Simulation summary

Sc4HfCu [P4/mmm, no. 123], cell parameters taken from Sc4HfAg; r²SCAN; intrinsic resistivity at 300 K: 111.9 μΩ cm
MgYNiCu [F-43m, no. 216]; GGA-PBEsol; intrinsic resistivity at 300 K: 20.5 μΩ cm
V4LiCuC2 [P-6m2, no. 187], cell parameters taken from V4AuCuC2; GGA-PBEsol; intrinsic resistivity at 300 K: 74.8 μΩ cm
TiPdAl [P-62m]; GGA-PBEsol; intrinsic resistivity at 300 K: 82.3 μΩ cm